DFT results

Task: estimate the PBEsol+D3(BJ) result for a 2D form of trigonal AlGeTe3 (P-31m, #162) (2 ML).
Answer: hole mass (harmonic mean over directions) 0.219 m_e